DFT results

1. B₂GaSb₃ (P3m1): PBEsol (remark: without LO-TO splitting) maximum zone-center phonon frequency (no LO-TO splitting) 572 1/cm